At the mBEEF level, Ag8In (space group I4/mmm, no. 139) shows a density of states within about 0.2 eV of the Fermi energy of 0.273 states/eV per atom.
At the DFT (r2SCAN) level, RuRh (space group I41/amd, no. 141) shows a density of states within about 0.2 eV of the Fermi energy of 1.183 states/eV per atom, an average Fermi velocity of 5.109 10⁵ m/s, a free-carrier plasma energy averaged over all directions of 8.702 eV, a free-carrier plasma energy in the ab plane of 8.990 eV, a c-axis unscreened plasma energy of 8.095 eV and a ρ × λ (directional average) of 4.080 10⁻¹⁶ Ω m².
At the r²SCAN+D3(BJ) level, Ta2V3C2N3 (space group P-6m2, no. 187) shows a density of states within about 0.2 eV of the Fermi energy of 0.486 states/eV per atom.
At the SOGGA level, ordered Si2.5Ge1.5C (space group Cm, no. 8) shows a density of states within about 0.2 eV of the Fermi energy of 0.103 states/eV per atom.